{"formula": "TaNb₂N₃", "sg": "P-6m2", "case": "V_Ta⁰, 24-atom cell", "xc": "LDA", "mean density of states in a window of roughly ±0.4 eV centred on EF [states/eV per atom]": 0.281}
{"formula": "FeSiAs", "sg": "F-43m", "xc": "PBEsol", "remark": "doubtful", "mean density of states in a window of roughly ±0.4 eV centred on EF [states/eV per atom]": 0.665}
{"formula": "HfZr₄C₂N₃", "sg": "Cm", "case": "O_C (next to 2 Hf and 4 Zr), 1 in 6", "xc": "PBE", "mean density of states in a window of roughly ±0.4 eV centred on EF [states/eV per atom]": 0.271}
{"formula": "GaAl₃N₃P", "sg": "P3m1", "case": "In_Al (next to 1 N), 1 in 12", "xc": "PBE", "mean density of states in a window of roughly ±0.4 eV centred on EF [states/eV per atom]": 0.093}
{"formula": "YRu₂Si₂", "sg": "I4/mmm", "xc": "SCAN", "mean density of states in a window of roughly ±0.4 eV centred on EF [states/eV per atom]": 0.472}
{"formula": "Hf2Ti4C3N3", "sg": "C2", "case": "B substituting for N (site 2 of 3), 1 in 9", "xc": "r²SCAN", "mean density of states in a window of roughly ±0.4 eV centred on EF [states/eV per atom]": 0.270}
{"formula": "Ni₄GeSi₃", "sg": "Pm", "case": "Co_Si (site 1 of 3), 1 in 12", "xc": "LDA", "mean density of states in a window of roughly ±0.4 eV centred on EF [states/eV per atom]": 0.416, "spin polarization near the Fermi level [%]": -26.70, "net spin magnetisation per cell [μB]": 1.776, "largest local spin magnetic moment μ_spin [μB]": 1.527}
{"formula": "Co₄NiSi₁₀", "sg": "R-3m", "case": "Sn_Si (site 5 of 5), 3.33% Sn", "xc": "PW91", "mean density of states in a window of roughly ±0.4 eV centred on EF [states/eV per atom]": 0.268}
{"formula": "TaWS₄", "sg": "P-3m1", "xc": "PBE", "mean density of states in a window of roughly ±0.4 eV centred on EF [states/eV per atom]": 0.316}
{"formula": "rock-salt TiN", "xc": "LAK", "mean density of states in a window of roughly ±0.4 eV centred on EF [states/eV per atom]": 0.400}
{"formula": "NbSn₂S₄Se₂", "sg": "P3m1", "case": "S_Se⁰ (next to 3 Nb), 36-atom cell", "xc": "PBE+D3(BJ)", "mean density of states in a window of roughly ±0.4 eV centred on EF [states/eV per atom]": 0.257}
{"formula": "HfTa3Se7O", "sg": "Pmm2", "xc": "LDA", "mean density of states in a window of roughly ±0.4 eV centred on EF [states/eV per atom]": 0.430}
{"formula": "NbW₂MoS₈", "sg": "Pmm2", "xc": "r2SCAN+rVV10", "mean density of states in a window of roughly ±0.4 eV centred on EF [states/eV per atom]": 0.226}
{"formula": "Ti₂NbAl₉", "sg": "P-1", "case": "V_Al⁰ (site 4 of 4), 24-atom cell", "xc": "PBE", "remark": "doubtful: it relaxed to a cell whose proportions differ from the given one's by over 8%", "mean density of states in a window of roughly ±0.4 eV centred on EF [states/eV per atom]": 0.533}
{"formula": "NbWS2Se2", "sg": "P-6m2", "case": "neutral W vacancy, 24-atom cell", "xc": "PBE", "mean density of states in a window of roughly ±0.4 eV centred on EF [states/eV per atom]": 0.732}
{"formula": "TaNbC₂", "sg": "P4/mmm", "xc": "PBEsol", "mean density of states in a window of roughly ±0.4 eV centred on EF [states/eV per atom]": 0.336}
{"formula": "HfMoN₂", "sg": "P-6m2", "case": "V_Mo⁰, 32-atom cell", "xc": "PBE", "mean density of states in a window of roughly ±0.4 eV centred on EF [states/eV per atom]": 0.476}
{"formula": "FeCuCo2Mn2Ni2", "sg": "P4mm", "xc": "PBE", "remark": "doubtful", "mean density of states in a window of roughly ±0.4 eV centred on EF [states/eV per atom]": 0.818, "spin polarization near the Fermi level [%]": -4.27}
{"formula": "hcp Ag", "case": "Hᵢ⁰, 36-atom cell", "xc": "PBEsol", "remark": "doubtful", "mean density of states in a window of roughly ±0.4 eV centred on EF [states/eV per atom]": 0.260}
{"formula": "Ti2Ag", "sg": "I4/mmm", "case": "In substituting for Ag, 1 in 9", "xc": "PBEsol", "mean density of states in a window of roughly ±0.4 eV centred on EF [states/eV per atom]": 0.825}
{"formula": "face-centered cubic Au", "case": "Nᵢ⁰, 27-atom cell", "xc": "PBE", "remark": "doubtful", "mean density of states in a window of roughly ±0.4 eV centred on EF [states/eV per atom]": 0.324}
{"formula": "Si₆CGe₅", "sg": "P3m1", "case": "V_Si⁰ (site 3 of 6), 36-atom cell", "xc": "LDA", "mean density of states in a window of roughly ±0.4 eV centred on EF [states/eV per atom]": 0.201}
{"formula": "HfSe₂", "case": "2D form", "xc": "PBE", "mean density of states in a window of roughly ±0.4 eV centred on EF [states/eV per atom]": 0.127}
{"formula": "BeGeAsP", "sg": "Pm", "case": "Geᵢ⁰, 32-atom cell", "xc": "WC", "mean density of states in a window of roughly ±0.4 eV centred on EF [states/eV per atom]": 0.168}
{"formula": "TaW₂MoN₄", "sg": "P3m1", "xc": "revPBE", "mean density of states in a window of roughly ±0.4 eV centred on EF [states/eV per atom]": 0.353}
{"formula": "WMo3N4", "sg": "Fmm2", "case": "O substituting for N (next to 5 Mo and 1 W), 1 in 12", "xc": "PBE", "mean density of states in a window of roughly ±0.4 eV centred on EF [states/eV per atom]": 0.534}
{"formula": "Hf2TiCN2", "sg": "P3m1", "case": "Cl substituting for C, 1 in 4", "xc": "LDA", "mean density of states in a window of roughly ±0.4 eV centred on EF [states/eV per atom]": 0.337}
{"formula": "Co₂Cu", "sg": "I4/mmm", "case": "V_Cu⁰, 27-atom cell", "xc": "PBE", "mean density of states in a window of roughly ±0.4 eV centred on EF [states/eV per atom]": 1.028, "spin polarization near the Fermi level [%]": -64.32, "net spin magnetisation per cell [μB]": 29.45, "largest local spin magnetic moment μ_spin [μB]": 1.712}
{"formula": "AuSn", "sg": "Cmcm", "case": "under -1.5% of biaxial strain in the (11-20) plane", "xc": "r²SCAN", "mean density of states in a window of roughly ±0.4 eV centred on EF [states/eV per atom]": 0.343}
{"formula": "WTaSe₄", "sg": "P-6m2", "xc": "PBEsol", "mean density of states in a window of roughly ±0.4 eV centred on EF [states/eV per atom]": 0.368}
{"formula": "HfZrS₂Te₂", "sg": "P3m1", "xc": "r2SCAN+D3(BJ)-ATM", "mean density of states in a window of roughly ±0.4 eV centred on EF [states/eV per atom]": 0.124}
{"formula": "WMoTe₄", "sg": "P2₁/m", "xc": "SCAN", "mean density of states in a window of roughly ±0.4 eV centred on EF [states/eV per atom]": 0.287}